| formula | symmetry | system | theory | remark | result |
|---|---|---|---|---|---|
| Rb2MnCl4Br2 | I4/mmm | - | BLYP | without LO-TO splitting | top zone-centre optical mode 316 1/cm |
| Si₅C | I4̄m2, tetragonal | +2.25% biaxial strain in the (001) plane | N12-SX | doubtful | computed bandgap 0.23 eV |
| MoCuPt | I4mm | - | PBEsol+DMFT | - | largest local d moment surviving at long times in the paramagnet 0.084 Bohr magnetons; largest equal-time local magnetic moment of any d shell 1.780 Bohr magnetons; mass enhancement m*/m 1.079 |
| Al₂CS | I4̄2d, tetragonal | - | LDA | - | heat of formation -0.69 eV atom⁻¹ |
| Hf₂GaPb₃ | P4̄m2, tetragonal | at 3 GPa | HSE06 | without LO-TO splitting | top zone-centre optical mode 157 1/cm |
| Cs₂MgPbSe₄ | I4̄2m, tetragonal | - | PBEsol+D3 | - | directionally averaged hole effective mass (harmonic mean) 0.507 m_e; isotropic shear modulus μ (Hill approximation) 10.93 GPa; Young's modulus (Voigt–Reuss–Hill average) 28.15 GPa; elastic constant C11 40.05 GPa; elastic constant C12 10.10 GPa |
| InGeCrF₆ | P3, trigonal | +1.5% uniaxial strain along [11-20], other dimensions held | r2SCAN+rVV10 | - | wavenumber of the lowest-lying optical phonon at the Brillouin zone centre (negative if imaginary) 56.74 1/cm |
| LaYCu₂Se₄ | P3̄m1, trigonal | - | GGA-PBEsol | - | heat of formation -1.05 eV atom⁻¹ |
| Zr2Sn | I4/mmm | - | r²SCAN | without LO-TO splitting | top zone-centre optical mode 204 1/cm |
| Mg₂GaPN₄ | Pmn2₁, orthorhombic | +0.8% biaxial strain in the (001) plane | M05 | - | computed bandgap 5.15 eV |
| ZrNi₄Au | F4̄3m, cubic | - | GGA-PBEsol | without LO-TO splitting | top zone-centre optical mode 375 1/cm |
| CsRb3Te2 | P-4m2 | - | r²SCAN | - | wavenumber of the lowest-lying optical phonon at the Brillouin zone centre (negative if imaginary) 42.26 1/cm |